Q: What does HSE06 ΔSCF on r2SCAN+rVV10 geometries give for a Zr atom (in C9H24N3Zr; bonded to 3 N, and to 3 O of the surface) of the adsorbed product of the step O-H* + Zr(NEtMe)4 → O-Zr(NEtMe)3* + HNEtMe on hydroxylated m-ZrO2(001) at a bridging OH coverage of 7.5 nm⁻² (coverage 0.93 per nm²) (remark: its lab check passed, but had no case like this; its calibration, in a metal, may not carry over; the product may have lower forms; less sure for a transition metal in a compound)?
A: The binding energy E_b of the zirconium 3d5/2 level with respect to the vacuum level of the surface without adsorbates (calibrated to one measured line) is 185.70 eV.

Q: What does RPBE ΔSCF on r2SCAN+rVV10 geometries give for a Zr atom (bonded to 3 N and 5 C, and to N of the surface) of intact adsorbed ZrCp(NMe2)3 on bare cubic TaN(100), distorted (coverage 0.65 per nm²) (remark: its lab check passed, but had no case like this; the thin slab distorts; the surface is metastable, as it has a lower form; the slab is probably too thin, so it may be 0.4 eV off; its calibration, in a metal, may not carry over; less sure for a transition metal in a compound)?
A: The Zr 3d5/2 BE (vs. E_F, one-point calibration to experiment) is 180.44 eV.

Task: estimate the r2SCAN ΔSCF on r2SCAN+rVV10 geometries result for a Zr atom (in Cl3Zr; bonded to 3 Cl, and to 3 O of the surface) of the adsorbed product of the step O-H* + ZrCl4 → O-ZrCl3* + HCl on hydroxylated wurtzite ZnO(10-10), with 3.0 terminal OH, 3.0 bridging OH and 3.0 H2O per nm² (coverage 0.75 per nm²) (remark: its lab check passed, but had no case like this; its calibration, in a metal, may not carry over; the product may have lower forms; less sure, as electrons probably drifted into a level that the hole pulls down; less sure for a transition metal in a compound).
Answer: binding energy E_b of the zirconium 3d5/2 level with respect to the vacuum level of the surface without adsorbates (calibrated to one measured line) 186.88 eV

Task: estimate the PBEsol ΔSCF on r2SCAN+rVV10 geometries result for a Zr atom (in a molecule with no bond to the surface; bonded to 3 N and 5 C) of intact adsorbed ZrCp(NMe2)3 on hydroxylated α-Al2O3(0001), with 15.3 bridging OH per nm² (coverage 0.73 per nm²) (remark: its lab check passed, but had no case like this; its calibration, in a metal, may not carry over; less sure for a transition metal in a compound).
Answer: binding energy E_b of the zirconium 3d5/2 level with respect to the vacuum level of the surface without adsorbates (calibrated to one measured line) 184.32 eV

Task: estimate the r2SCAN ΔSCF on r2SCAN+rVV10 geometries result for a Zr atom (bonded to 4 N, and to 3 N of the surface) of intact adsorbed Zr(NEtMe)4 on pristine (0001) facet of β-phase Si3N4 (coverage 0.67 per nm²) (remark: its lab check passed, but had no case like this; the surface is metastable, as it has a lower form; partly dissociated, with a bond stretched by over 18%; its calibration, in a metal, may not carry over; less sure for a transition metal in a compound).
Answer: binding energy E_b of the zirconium 3d5/2 level with respect to the vacuum level of the surface without adsorbates (calibrated to one measured line) 187.11 eV